[SOGGA] BaSrSb (space group P4/nmm): heat of formation = -0.8 eV atom⁻¹
[r²SCAN] RbGaC2O6 (space group R-3), lattice parameters set to RbAlC2O6 values: theoretical band-gap energy = 4.7 eV
[PBEsol] Sr2AuO2Br (space group R-3m) (remark: without LO-TO splitting): maximum zone-center phonon frequency (no LO-TO splitting) = 597 cm^-1
[PET-MAD-S 1.6 (machine-learned potential)] Cs2LiGaCl6 (space group Fm-3m), at p = 1 GPa: volume per atom = 25 Å³/atom
[BLYP] hexagonal zirconium monoxide: N(E) within ~0.2 eV of EF = 0.064 states/eV per atom
[r2SCAN+D3(BJ)] HfV2SSe5 (space group P3m1): heat of formation = -1.1 eV atom⁻¹
[SevenNet-0 (machine-learned potential)] MgAl2GeN4 (space group Pm): heat of formation = -1.0 eV atom⁻¹
[PBEsol] MgSe (magnesium selenide) (space group R3m): volume per atom = 26 Å³/atom
[PBEsol] Cu (copper), -1% uniaxial strain parallel to [001]: bulk resistivity at room temperature = 2 μΩ·cm [lab value: unstrained Cu (Fm-3m): resistivity 1.67 μΩ cm (pure copper)]
[LDA] CaRu2C2 (space group Fddd): N(E) within ~0.2 eV of EF = 0.205 states/eV per atom
[r²SCAN] Ag2SiSn (space group P4/mmm), lattice parameters set to Ag2GaSn values: ρλ figure of merit for c-axis transport = 11.40 10⁻¹⁶ Ω m²
[PBEsol+DMFT] ScHfNi2 (space group Cmmm): largest screened d-shell local moment in the paramagnetic phase = 0.075 μB, instantaneous d-shell moment (maximum over sites) = 1.034 μB, quasiparticle mass enhancement 1/Z = 1.166
[BEEF-vdW] ZrS2 (zirconium disulfide) (space group P63mc), -3% (0001) biaxial strain: theoretical lowest direct band-gap energy E_dir = 1.682 eV
[PET-MAD-S 1.6 (machine-learned potential)] CsKLi2Se2 (space group P4mm): compression modulus = 17 GPa
[r²SCAN] HfZrTi2Ge2Si6 (space group C2): N(E) within ~0.4 eV of EF = 0.328 states/eV per atom, Γ-point frequency of the computational cell's topmost phonon branch = 386.6 cm^-1, alloy formation enthalpy from the C2 parent compounds HfTiGeSi3 and ZrTiGeSi3 = 0.150 meV atom⁻¹
[r²SCAN] CuAgHgSnSe2Te2 (space group C2): volumetric mass density = 6.434 g cm⁻³, ⟨dNN⟩ = 2.551 angstrom, a = 8.746 angstrom, unit-cell edge length b = 12.05 angstrom, c-axis lattice parameter = 6.191 angstrom, conventional unit cell angle β = 134.4 °
[r²SCAN] Rh2CuAl3 (space group Cmmm): minimum optical phonon frequency ω_min at the Γ point (imaginary modes negative) = 83.54 cm^-1
[r²SCAN] NaSnCl3 (space group R3c): mh* (harmonic average over directions) = 1.843 m_0, Γ-point frequency of the computational cell's topmost phonon branch = 262.6 cm^-1
[GFN1-xTB (tight binding)] GeSi6C (space group R3m), at p = 10 GPa: theoretical band-gap energy = 0.0 eV
[SevenNet-l3i5 (machine-learned potential)] SnB2TiSe6 (space group R-3): second-order elastic constant C44 = 11.20 GPa, Hill-averaged Poisson ratio = 0.321, longitudinal wave velocity of the polycrystalline aggregate = 3.459 km/s, S-wave velocity of the polycrystalline material = 1.777 km/s, θD from elastic constants = 204.2 K
[MACE-MPA-0 (machine-learned potential)] HfNi4 (space group I4/m): compression modulus = 151 GPa
[r²SCAN] Ga6N2P3As (space group P3m1), +3% (0001) biaxial strain: N(E) within ~0.4 eV of EF = 0.046 states/eV per atom, elastic strain energy = 19.86 meV atom⁻¹, half-trace of the in-plane stress tensor (compression negative) = 5.735 GPa
[PBEsol] Y3SbTe2 (space group Immm): heat of formation = -1.4 eV atom⁻¹
[LDA] Na2GaAlO4 (space group I-4): average electron effective mass = 0.38 m_0